DFT results

formula & symmetry & system & theory & remark & result \\
\hline
LaAu$_{5}$F$_{8}$ & No. 119 & - & PET-MAD-S 1.6 (machine-learned potential) & - & ΔH$_{f}$ -1.7 eV per atom \\
ordered Cd$_{0.2}$Zn$_{0.8}$S$_{0.6}$Te$_{0.4}$ & No. 160 & +1.5% (11$\bar{2}$0) biaxial strain & HSE06 & - & lattice parameter a 4.142 Å; cell parameter along the c axis 51.18 Å; calculated density 4.816 g/cm^3; average nearest-neighbor distance 2.437 Å; distance from zinc to the closest atom in its first coordination shell 2.348 Å; first-shell Zn bond distance (max.) 2.680 Å \\
Ti4IrZn3 & P4/mmm & - & BEEF-vdW & - & volume per atom 16 Å3/atom \\
Ti$_{4}$RhPd & No. 123 & - & PBEsol & - & electrical resistivity at 300 K 23 μΩ·cm \\
Hf$_{2}$NbRh$_{6}$Zn$_{3}$ & No. 71 & - & HSE06 & - & near-Fermi-level density of states (DOS, window half-width ≈ 0.4 eV) 0.307 states/eV per atom \\
Sc$_{2}$NiGa$_{3}$ & No. 156 & - & r2SCAN & - & volume per atom 17 Å3/atom \\
Li$_{2}$TlP & No. 225 & - & MACE-MPA-0 (machine-learned potential) & - & incompressibility 48 GPa \\
MgZn$_{2}$S$_{3}$ & No. 36 & - & r2SCAN+D3(BJ) & doubtful: it includes the strain energy of another functional's geometry & ΔH$_{f}$ -1.2 eV per atom \\